formula & case & theory & remark & ¹⁷O quadrupole coupling constant (C_Q) [MHz] \\
\hline
reduced-density amorphous InGaZnO$_{4}$ (ρ = 5.53 g cm⁻³) & O atom (bonded to 3 Ga; 3.03 Å from the defect) at interstitial H (charge -1; as a hydroxyl; nearest metals Ga at 2.4 Å, Zn at 2.5 Å, Zn at 2.5 Å, Zn at 2.9 Å and Ga at 3.1 Å) & HSE06 on r2SCAN geometries & such values missed their lab check; a learned potential made the glass; it may ionize in a larger cell; metals trap two of the electrons, and in HSE06 such forms are almost never as stable as charge +1; includes a lasting rearrangement of the glass & 5.77 \\